Calculated properties

RPBE run on TaSiC2 (P3m1), at 6 GPa finished: density of states within about 0.4 eV of the Fermi level = 0.299 states/eV per atom
r2SCAN meta-GGA run on Sn3C2Ge (Cm) finished: density of states within about 0.4 eV of the Fermi level = 0.104 states/eV per atom
r²SCAN+rVV10 run on Pt₂Re₂Se₇Te (Pm) finished: density of states within about 0.4 eV of the Fermi level = 0.548 states/eV per atom
rev-vdW-DF2 run on HfW₃Mo₂N₆ (C2/m) finished: density of states within about 0.4 eV of the Fermi level = 0.376 states/eV per atom